Calculated properties

crystal	system	functional	remark	shortest Cu-Cu bond distance [Å]	d_max(Cu–Cu) [Å]	interatomic distance of the Cu-C bond (substrate to adsorbate) [Å]
bare Cu(100)	surface Cu atom (bonded to 8 Cu, and to C of the adsorbate; 0.1 Å above the adsorbate-free surface's top heavy atom; one of 2 alike) beside the adsorbed product of the step AlMe3 → AlMe2* + Me*, coverage 0.99 per nm²	r2SCAN+rVV10	the product may have lower forms	2.45	2.56	2.16